Calculated properties

Within PET-MAD-S 1.6 (machine-learned potential), Ti2NbVN4 (C2/m) is found to have a lowest optical phonon at the zone centre (negative if imaginary) of -238.4 cm⁻¹.

Within PBEsol+D3(BJ)-ATM, zinc-blende mercury selenide (F-43m) (under biaxial strain of +2.4% in the (111) plane) is found to have a lowest optical phonon at the zone centre (negative if imaginary) of 123.9 cm⁻¹.

Within GGA-PBE, Al4AsPSb2 (Pm) (at 4.5 GPa) is found to have a lowest optical phonon at the zone centre (negative if imaginary) of 51.40 cm⁻¹.

Within r²SCAN, ThIr2Si2 (P4/nmm) is found to have a lowest optical phonon at the zone centre (negative if imaginary) of 77.84 cm⁻¹.